Formula, Case, Method, Remark, Thermochemical onset at 0 K [eV]
gas-phase dissociative ionization e⁻ + ZnCl(hmds) → ZnCl⁺ + hmds + 2 e⁻, hmds: bis(trimethylsilyl)amido, r2SCAN-D4//ωB97X-D3(BJ), not checked against measurements, 12.88
dissociative electron attachment to gas-phase SbH2(SiH3) yielding H⁻ and SbH(SiH3), -, PBE0-D3(BJ)//ωB97X-D3(BJ), not checked against measurements, 2.11
the gas-phase dissociative electron attachment e⁻ + SiF3O → SiF3⁻ + O, -, B2GP-PLYP-D3(BJ)//ωB97X-D3(BJ), not checked against measurements, 2.54
gas-phase dissociative ionization e⁻ + Zn(iPr) → Zn⁺ + iPr + 2 e⁻, -, ωB97M-V//ωB97X-D3(BJ), not checked against measurements, 9.69
gas-phase EI fragmentation MoH2F4 + e⁻ → [MoH2F3]⁺ (rearrangement ion) + F + 2e⁻, -, B2GP-PLYP-D3(BJ)//ωB97X-D3(BJ), not checked against measurements, 12.40
CF2⁻ formation from C2F3Br by gas-phase DEA with loss of neutral CFBr, parent molecule: bromotrifluoroethylene, CCSD(T)//ωB97X-D3(BJ), not checked against measurements, 3.36
ion-pair dissociation channel e⁻ + CH2ClCH2Cl → CH2Cl⁻ + CH2Cl⁺ + e⁻ (gas phase), "parent molecule: 1,2-dichloroethane", CCSD(T)//ωB97X-D3(BJ), not checked against measurements, 11.74
gas-phase ion-pair formation e⁻ + Nb(NEt2)3 → Nb(NEt2)2⁻ + NEt2⁺ (rearranged) + e⁻, -, ωB97M-V//ωB97X-D3(BJ), not checked against measurements, 8.08
gas-phase dissociative ionization e⁻ + RhCp(CNMe) → RhCp + CNMe⁺ + 2 e⁻, CNMe: methyl isocyanide, B2GP-PLYP-D3(BJ)//ωB97X-D3(BJ), not checked against measurements; a ground state's spin is unsure, 13.29
gas-phase ion-pair formation e⁻ + AlMe2(NCO) → AlMe2⁺ + NCO⁻ + e⁻, -, PBE0-D3(BJ)//ωB97X-D3(BJ), not checked against measurements, 8.11
gas-phase dissociative electron attachment e⁻ + NiCpH → NiCp⁻ + H, -, B2GP-PLYP-D3(BJ)//ωB97X-D3(BJ), not checked against measurements; a ground state's spin is unsure, 1.48
the gas-phase dissociative electron attachment e⁻ + CoF(OH) → Co(OH) + F⁻, -, B2GP-PLYP-D3(BJ)//ωB97X-D3(BJ), not checked against measurements; an electronic state is unsure, 2.18